Simulation summary

ωB97M-V//r2SCAN+rVV10 gives the reaction SiMe2(nBu)(NMe2) → SiC8H21N(H)* (in which the surface's O-H bond parts, with what it took from the surface in brackets; SiMe2(nBu)(NMe2) = butyl(dimethylamino)dimethylsilane) on amorphous SiO2 with 4.1 OH/nm² (1.45 nm² surface unit cell) (remark: r2SCAN+rVV10 missed its lab check on barriers; one patch of a glass that a learned potential made; the saddle may be that of another motion; the slab has a lower form) an activation energy from the adsorbed state of 0.24 eV and a transition-state level, with the zero of energy at the separated reactants of -0.93 eV.
rev-vdW-DF2//r2SCAN+rVV10 predicts that the etch step (*Si)2(*SiH)Si(OH) + HCl(g) → (*Si)(*SiH)SiCl(OH) + *SiH (HCl breaking the Si-Si back bond) on OH/H-terminated Si(100)-(2×1), one OH and one H per dimer, with the OH groups all on one side of the row (surface unit cell of 1.18 nm²) (remark: r2SCAN+rVV10 missed its lab check on barriers; a lower path may exist) has an activation barrier relative to the adsorbed state of 2.18 eV, a relative energy of the transition state, with the separated reactants as zero of 1.66 eV and a reverse barrier of 2.09 eV.